First-principles data

According to r2SCAN+rVV10, Zr2SBr2 in R-3m, no. 166 has a formation energy from the elements of -1.58 eV per atom.
At the HSE06 level, RbFeBr3 in Pm-3m shows a formation energy from the elements of -1.34 eV per atom.
According to r2SCAN+rVV10, ordered ZrBr1.5Cl0.5 in Pm, no. 6 has a formation energy from the elements of -1.63 eV per atom.
At the r2SCAN level, Hf3Ti2Ir3Cu in P63/mcm shows a formation energy from the elements of -0.70 eV per atom.
According to r2SCAN, cadmium selenite in P21/c, no. 14 has a formation energy from the elements of -1.12 eV per atom. As measured, CdSeO3 (phase not stated) has a formation enthalpy of -137.5 kcal/mol, or -1.193 eV/atom (298 K).
According to HSE06, PbFCl-type CaBrF in P4/nmm has a formation energy from the elements of -3.16 eV per atom.
At the r2SCAN+U level, potassium hexafluorovanadate(V) in Fm-3m, no. 225 shows a formation energy from the elements of -2.96 eV per atom.
At the r2SCAN level, RhLi7 in I41/amd, no. 141 shows a formation energy from the elements of -0.01 eV per atom.
According to r2SCAN, V2CaAs2 in I4/mmm, no. 139 has a formation energy from the elements of -0.79 eV per atom.
At the r2SCAN level, InTiReO7 in R3 shows a formation energy from the elements of -2.07 eV per atom.
According to LDA, Mn6NbP4 in P-6m2, no. 187 has a formation energy from the elements of -0.65 eV per atom.
At the r2SCAN+D4 level, beta-arsenic telluride shows a formation energy from the elements of 0.01 eV per atom. In the lab, As2Te3 (monoclinic, C2/m) shows a formation enthalpy of -37.7 kJ/mol (298.15 K).
According to HSEsol, AlInMgTe4 in I-4, no. 82 has a formation energy from the elements of -0.65 eV per atom.
According to PBE, Co2CeSi2 in I4/mmm, no. 139 has a formation energy from the elements of -0.76 eV per atom.
According to r2SCAN, KLiSO4 in P31c has a formation energy from the elements of -2.05 eV per atom.
According to r2SCAN, PtPdSe2 in P42/m, no. 84 has a formation energy from the elements of -0.38 eV per atom.
According to r2SCANh, ordered W0.5Mo0.5F3 in P4/mmm, no. 123 has a formation energy from the elements of -2.47 eV per atom.
According to HSEsol, BeCdPN3 in Cc, no. 9 has a formation energy from the elements of -0.67 eV per atom.
At the r2SCAN+rVV10 level, NaTlCl2 in P63/mmc shows a formation energy from the elements of -1.65 eV per atom.
At the r2SCAN level, Ni2K7Cl4F7 in I4/mmm, no. 139 shows a formation energy from the elements of -2.48 eV per atom.
At the r2SCAN+U level, Fe2CuNa3O6 in C2/m, no. 12 shows a formation energy from the elements of -1.56 eV per atom.
According to r2SCAN, La3LuS6 in P21/c (no spin) has a formation energy from the elements of -2.42 eV per atom.
According to r2SCAN+rVV10, HfFeI3Cl3 in Pmn21, no. 31 has a formation energy from the elements of -1.27 eV per atom.
According to r2SCAN+rVV10, Ra2HgBi2 in Ibam has a formation energy from the elements of -0.82 eV per atom.